- (11-22)-oriented GaNi3Mn2 surface in #194: r²SCAN surface formation energy 1.92 J m⁻²
- Cu24As7S32At in #8: r2SCANh theoretical density 4.64 g/cm3